Compound  Symmetry  Case  Method  Remark  Result
ordered Hf₀.₅Zr₀.₅N  P4/mmm  B-on-N substitution (B_N) (next to 2 Hf and 4 Zr), 1 in 16  DFT-r2SCAN  doubtful  substitutional energy 2.11 eV
PdSeS  P21/c  Br substituting for Se, 1 in 8  DFT-PBEsol  -  calculated HOMO-LUMO energy gap ΔEHL 0.000 eV